Computed values

At the Stillinger-Weber (force field) level, Cd2ZnSe3 (No. 156) (on the lattice of Cd2ZnS3) shows a B0 of 84 GPa.
At the DFT-PBEsol level, CdZn3S3Te (No. 160) shows a B0 of 65 GPa.
According to MACE-MPA-0 (machine-learned potential), NbTi2SiC4 (P3m1) has a B0 of 153 GPa.
According to DFT-HSE06, HfZr2N2 (Immm) has a B0 of 206 GPa.
At the MACE-MPA-0 (machine-learned potential) level, PtV2Ge4 (No. 166) shows a B0 of 121 GPa.
At the DFT-r2SCAN level, Cs2WBr6 (No. 225) shows a B0 of 12 GPa.
According to PET-OMat-S (machine-learned potential), ZnIr2Ge (No. 225) has a B0 of 209 GPa.
At the DFT-PBEsol level, CaLaGaPb (Amm2) shows a B0 of 49 GPa.
According to PET-OMat-S (machine-learned potential), Nb4Ru3PtSi8 (No. 121) has a B0 of 158 GPa.
At the PET-OMat-S (machine-learned potential) level, FePt2Ga (No. 139) shows a B0 of 154 GPa.
At the SevenNet-0 (machine-learned potential) level, CrNiCo4Al2 (No. 166) shows a B0 of 178 GPa.
At the SevenNet-0 (machine-learned potential) level, Ni6AgCu (C2/m) shows a B0 of 177 GPa.
At the PET-OMat-S (machine-learned potential) level, BaLa2Fe (R-3m) shows a B0 of 18 GPa.
According to MACE-MPA-0 (machine-learned potential), WFeIr2 (No. 123) (on the lattice of NbFeIr2) has a B0 of 246 GPa.
According to DFT-PBEsol, AgRhSi2 (No. 11) has a B0 of 125 GPa.
At the PET-MAD-S 1.6 (machine-learned potential) level, GeTl2S4 (No. 12) shows a B0 of 37 GPa.
At the DFT-r2SCAN level, AsSb (No. 12) shows a B0 of 34 GPa.
According to MACE-MPA-0 (machine-learned potential), Ca2Cu2CoO2S2 (No. 139) (remark: doubtful: it relaxed to a cell whose proportions differ from the given one's by over 8%) has a B0 of 82 GPa.
At the PET-OMat-S (machine-learned potential) level, Zr2Ti2Mo3N7 (R3m) shows a B0 of 269 GPa.
According to DFT-PBEsol, Y2MnS4 (No. 227) has a B0 of 69 GPa.
According to DFT-PBEsol, Mg3Y2LuN3O3 (No. 12) has a B0 of 160 GPa.
According to DFT-r2SCAN, MnFe2Pt9 (No. 123) (remark: not the ground state) has a B0 of 240 GPa.
According to PET-OMat-S (machine-learned potential), V2Au (No. 12) has a B0 of 155 GPa.
At the DFT-r2SCAN level, MnReB8 (No. 10) (on the lattice of MnFeB8) shows a B0 of 399 GPa.